DFT results

Within r²SCAN+rVV10, the band of the symmetric C-H stretch of CH3 bonded to N (one mode per cell) at the reacting site after the step SiMe3(NMe2) → SiMe3* + NMe2* on bare Ge(100), with buckled dimers (p(2×2)) (1.3 nm² cell) (remark: the product may have lower forms) is found to have a bond length averaged over the stretching bonds of 1.102 Å and an axial component of the bond's Cartesian interatomic force constant of 27.0 eV/Å².
Within DFT-PBEsol, the band of the Hf-F stretch of F bonded to two Hf (mixed with the antisymmetric Hf-F stretch of F bonded to three Hf; the higher in wavenumber of 2 such; 9 modes per cell) on fluorinated monoclinic HfO2(-111), with 18.3 F per nm² (1.3 nm² cell) is found to have a bond length averaged over the stretching bonds of 2.016 Å.
The band of the C-H stretch of CH bonded to two C and Ru (5 modes per cell) at the reacting site after the step RuCp2 → Ru(C5H5)* + C5H5* on bare Ta(110) surface (slab model with a cell area of 1.2 nm²) was studied in DFT-PBEsol (remark: the product may have lower forms), where its bond length averaged over the stretching bonds equals 1.091 Å.
The band of the O-H stretch of hydrogen-bonded OH bonded to Hf and Si (one mode per cell) at the reacting site before the step O-HfCl3* + tBuOH → O-HfCl2(OtBu)* + HCl (earlier: HfCl4 binds at O-H and loses Cl as HCl) on Q³ α-cristobalite SiO2(101) surface (4.9 SiOH nm⁻²) (slab model with a cell area of 1.6 nm²) was studied in DFT-PBEsol, where its bond length averaged over the stretching bonds equals 0.998 Å.